Formula, Case, Method, Remark, Result
bare Ru(0001) slab, "MoCl5 adsorbed on a full inhibitor layer of aniline (bound by aniline → C6H6N* + ½ H2; 1.9 per nm²), less one molecule per cell,, cell footprint 1.57 nm²", transition-state theory on optB88-vdW//r2SCAN+rVV10, not checked against measurements; with estimated vibrations, Arrhenius activation energy for molecular desorption (400 °C) 5.30 eV; log10 of the rate constant for non-dissociative desorption in s⁻¹ at 250 °C -32.5; log10 of the rate constant for non-dissociative desorption in s⁻¹ at 400 °C -21.1; log10 of the rate constant for non-dissociative desorption in s⁻¹ at 550 °C -13.8
a-Si3N4 with 4.3 NH2/nm² and 4.3 NH/nm², "tricarbonyl(trimethylenemethane)ruthenium adsorbed on a full inhibitor layer of hexafluoroacetylacetone (enol) (bound by Hhfac + NH2* → C5HO2F6* + NH3; 1.7 per nm²), less one molecule per cell,, cell footprint 1.16 nm²", transition-state theory on optB88-vdW//r2SCAN+rVV10, not checked against measurements; one patch of a glass that a learned potential made; the slab has a lower form; with estimated vibrations, Arrhenius activation energy for molecular desorption (250 °C) 0.83 eV; log10 of the rate constant for non-dissociative desorption in s⁻¹ at 150 °C 7.7; log10 of the rate constant for non-dissociative desorption in s⁻¹ at 250 °C 9.6; log10 of the rate constant for non-dissociative desorption in s⁻¹ at 350 °C 10.8
"methylated amorphous SiO2 (a model of SiOCH), with 2.8 Si-CH3 and 1.4 OH per nm²", "(1-ethyl-1,4-cyclohexadiene)(ethylbenzene)ruthenium adsorbed on a full inhibitor layer of butylphosphonic acid (bound by BuPO3H2 + OH* → PC4H10O3* + H2O; 0.7 per nm²), 1.45 nm² cell", transition-state theory on optB88-vdW//r2SCAN+rVV10, not checked against measurements; one patch of a glass that a learned potential made; the slab may have a lower form; with estimated vibrations, Arrhenius activation energy for molecular desorption (250 °C) 1.10 eV; log10 of the rate constant for non-dissociative desorption in s⁻¹ at 150 °C 6.0; log10 of the rate constant for non-dissociative desorption in s⁻¹ at 250 °C 8.5; log10 of the rate constant for non-dissociative desorption in s⁻¹ at 350 °C 10.2
amorphous HfO2 surface bearing 6.7 OH groups per nm², "RuO4 adsorbed, cell footprint 1.19 nm²", transition-state theory on optB88-vdW//r2SCAN+rVV10, not checked against measurements; a structure isn't fully relaxed; one patch of a glass that a learned potential made, Arrhenius activation energy for molecular desorption (250 °C) 0.74 eV; log10 of the rate constant for non-dissociative desorption in s⁻¹ at 150 °C 6.9; log10 of the rate constant for non-dissociative desorption in s⁻¹ at 250 °C 8.7; log10 of the rate constant for non-dissociative desorption in s⁻¹ at 350 °C 9.8; log10 of the rate constant for non-dissociative desorption in s⁻¹ at 450 °C 10.6